DFT results

* amorphous form of InGaZnO$_4$, H atom (neighbours Zn at 1.70 Å (which has 4 O), Zn at 1.86 Å (4 O); nearest O at 2.69 and 2.71 Å) at an O vacancy holding one H (charge 0; as H on metal; the missing O was bonded to 1 In, 1 Ga and 2 Zn; nearest metals Zn at 2.0 Å, Zn at 2.0 Å, Ga at 2.5 Å, In at 2.6 Å and Ga at 3.3 Å): r²SCAN (remark: not checked against measurements; a learned potential made the glass; this form is never the stable one in HSE06) ¹H Fermi contact hyperfine coupling 8.2 MHz, principal hyperfine parameter A$_{ii}$ of ¹H (smallest in magnitude) 7.3 MHz, ¹H HFCC (intermediate-magnitude principal component) 7.5 MHz, principal value of A(¹H) with the largest magnitude 9.9 MHz